gaseous Pt(C2Me2)(CO)2, name: (2-butyne)dicarbonylplatinum by binary-encounter-Bethe (BEB) theory on G0W0 levels//ωB97X-D3(BJ) (remark: not checked against measurements) => total electron-impact ionization cross section at 70 eV 23.5 Å², total electron-impact ionization cross section at 100 eV 23.1 Å², total electron-impact ionization cross section at 200 eV 18.7 Å², total electron-impact ionization cross section at 500 eV 11.2 Å², total electron-impact ionization cross section at 1000 eV 6.84 Å²
gaseous SiCl3(StBu), name: (tert-butanethiolato)trichlorosilane by binary-encounter-Bethe (BEB) theory on G0W0 levels//ωB97X-D3(BJ) (remark: not checked against measurements) => total electron-impact ionization cross section at 70 eV 28.1 Å², total electron-impact ionization cross section at 100 eV 26.8 Å², total electron-impact ionization cross section at 200 eV 20.7 Å², total electron-impact ionization cross section at 500 eV 11.8 Å², total electron-impact ionization cross section at 1000 eV 7.08 Å²
gaseous ReI5, name: rhenium pentaiodide by binary-encounter-Bethe (BEB) theory on G0W0 levels//ωB97X-D3(BJ) (remark: not checked against measurements) => total electron-impact ionization cross section at 70 eV 34.0 Å², total electron-impact ionization cross section at 100 eV 31.0 Å², total electron-impact ionization cross section at 200 eV 22.4 Å², total electron-impact ionization cross section at 500 eV 12.3 Å², total electron-impact ionization cross section at 1000 eV 7.25 Å²
gaseous SiEt2, name: diethylsilicon by binary-encounter-Bethe (BEB) theory on G0W0 levels//ωB97X-D3(BJ) (remark: not checked against measurements) => total electron-impact ionization cross section at 70 eV 16.4 Å², total electron-impact ionization cross section at 100 eV 15.6 Å², total electron-impact ionization cross section at 200 eV 11.9 Å², total electron-impact ionization cross section at 500 eV 6.76 Å², total electron-impact ionization cross section at 1000 eV 4.05 Å²
gaseous ZnF, name: zinc monofluoride by binary-encounter-Bethe (BEB) theory on G0W0 levels//ωB97X-D3(BJ) (remark: not checked against measurements) => total electron-impact ionization cross section at 70 eV 4.39 Å², total electron-impact ionization cross section at 100 eV 4.58 Å², total electron-impact ionization cross section at 200 eV 4.26 Å², total electron-impact ionization cross section at 500 eV 3.00 Å², total electron-impact ionization cross section at 1000 eV 2.00 Å²
gaseous SeH(hmds), name: (bis(trimethylsilyl)amido)hydridoselenium by binary-encounter-Bethe (BEB) theory on G0W0 levels//ωB97X-D3(BJ) (remark: not checked against measurements) => total electron-impact ionization cross section at 70 eV 33.4 Å², total electron-impact ionization cross section at 100 eV 31.8 Å², total electron-impact ionization cross section at 200 eV 24.4 Å², total electron-impact ionization cross section at 500 eV 13.9 Å², total electron-impact ionization cross section at 1000 eV 8.34 Å²
gaseous CHFCl, name: chlorofluoromethyl radical by binary-encounter-Bethe (BEB) theory on G0W0 levels//ωB97X-D3(BJ) (remark: not checked against measurements) => total electron-impact ionization cross section at 70 eV 6.46 Å², total electron-impact ionization cross section at 100 eV 6.48 Å², total electron-impact ionization cross section at 200 eV 5.37 Å², total electron-impact ionization cross section at 500 eV 3.27 Å², total electron-impact ionization cross section at 1000 eV 2.01 Å²
gaseous Rh(hfac), name: (hexafluoroacetylacetonato)rhodium by binary-encounter-Bethe (BEB) theory on G0W0 levels//ωB97X-D3(BJ) (remark: not checked against measurements; a ground state's spin is unsure) => total electron-impact ionization cross section at 70 eV 24.1 Å², total electron-impact ionization cross section at 100 eV 25.0 Å², total electron-impact ionization cross section at 200 eV 22.0 Å², total electron-impact ionization cross section at 500 eV 14.1 Å², total electron-impact ionization cross section at 1000 eV 8.87 Å²
gaseous B(SH), name: (sulfanyl)boron by binary-encounter-Bethe (BEB) theory on G0W0 levels//ωB97X-D3(BJ) (remark: not checked against measurements) => total electron-impact ionization cross section at 70 eV 6.20 Å², total electron-impact ionization cross section at 100 eV 5.78 Å², total electron-impact ionization cross section at 200 eV 4.30 Å², total electron-impact ionization cross section at 500 eV 2.40 Å², total electron-impact ionization cross section at 1000 eV 1.43 Å²
gaseous Sb(vinyl)Cl2, name: dichloro(vinyl)antimony by binary-encounter-Bethe (BEB) theory on G0W0 levels//ωB97X-D3(BJ) (remark: not checked against measurements) => total electron-impact ionization cross section at 70 eV 16.5 Å², total electron-impact ionization cross section at 100 eV 15.6 Å², total electron-impact ionization cross section at 200 eV 11.9 Å², total electron-impact ionization cross section at 500 eV 6.71 Å², total electron-impact ionization cross section at 1000 eV 4.00 Å²
gaseous BiPh3, name: triphenylbismuth by binary-encounter-Bethe (BEB) theory on G0W0 levels//ωB97X-D3(BJ) (remark: not checked against measurements) => total electron-impact ionization cross section at 70 eV 48.3 Å², total electron-impact ionization cross section at 100 eV 46.2 Å², total electron-impact ionization cross section at 200 eV 35.8 Å², total electron-impact ionization cross section at 500 eV 20.7 Å², total electron-impact ionization cross section at 1000 eV 12.4 Å²
gaseous GaCl2(Me-amd), name: dichloro(N,N'-dimethylacetamidinato)gallium by binary-encounter-Bethe (BEB) theory on G0W0 levels//ωB97X-D3(BJ) (remark: not checked against measurements) => total electron-impact ionization cross section at 70 eV 24.3 Å², total electron-impact ionization cross section at 100 eV 23.7 Å², total electron-impact ionization cross section at 200 eV 19.1 Å², total electron-impact ionization cross section at 500 eV 11.4 Å², total electron-impact ionization cross section at 1000 eV 7.05 Å²